DFT results

Within r²SCAN+rVV10, Mn5Ru (space group P-62m) is found to have a density of states within about 0.2 eV of the Fermi level of 1.197 states/eV per atom. Within TASK, Fe$_{4}$MnPt$_{3}$ (space group Pmm2) (remark: not the ground state) is found to have a density of states within about 0.2 eV of the Fermi level of 0.631 states/eV per atom, a spin polarisation near the Fermi level of -62.44 % and a largest spin moment on one atom of 3.807 μB.